Computed values

Within r²SCAN, PtCu (P-6m2) is found to have a product of resistivity and electron mean free path along the c direction of 13.66 10⁻¹⁶ Ω m².

Within r²SCAN, NaCl-type ScAs (+2% (001) biaxial strain, out-of-plane dimension fixed) is found to have a product of resistivity and electron mean free path along the c direction of 56.95 10⁻¹⁶ Ω m², a ΔE vs. the undeformed cell of 11.49 meV atom⁻¹ and a ⟨σ∥⟩ (tension positive) of 4.232 GPa.